HSEsol gives the (11-20) surface of CsSnBi (space group P63mc) (9.2 Å film) an electron affinity of 2.80 eV.
r²SCAN predicts that a (110)-oriented surface of Cu2CdSiS2Se2 (space group Fmm2) (13.9 Å slab) has an electron affinity of 4.84 eV.
LAK gives a (010)-oriented surface of Mg2GeO4 (space group Pbam) (9.0 Å slab) an electron affinity of 2.76 eV.
DFT-LDA predicts that a 2D form of CrSeI (space group P2_1/m) (2 layers thick) has an electron affinity of 4.68 eV.
HISS+SOC predicts that a (100)-oriented surface of Li3NbO4 (space group I4/mmm) (4.1 Å slab) has an electron affinity of 1.63 eV.
r²SCAN gives a (010)-oriented surface of Al2BAs3 (space group Imm2) (5.7 Å slab) an electron affinity of 4.46 eV.
HSE predicts that a (100)-oriented surface of Ag2InGaTe4 (space group I-42m) (9.4 Å slab) has an electron affinity of 3.94 eV.
HSE gives the (11-20) surface of CaHgBr2 (space group R-3m) (6.2 Å film) an electron affinity of 2.02 eV.